First-principles data

When hexagonal RuWP₂ (P6₃/mmc, no. 194) is calculated with DFT-HSE06 (remark: without LO-TO splitting), the top zone-centre optical mode is 414 cm^-1.
When Sc2In3Ga3N8 (P3m1) is calculated with PET-MAD-S 1.6 (machine-learned potential) (remark: without LO-TO splitting), the top zone-centre optical mode is 691 cm^-1.
We ran vdW-DF on tetragonal CaMgAu₂ (P4/mmm, no. 123) ([100]–[001] shear strain: +1.2%) (remark: without LO-TO splitting) and found that its top zone-centre optical mode is 224 cm^-1.
When Ca2AgSn (P4/mmm) is calculated with DFT-PBEsol (remark: without LO-TO splitting), the top zone-centre optical mode is 178 cm^-1.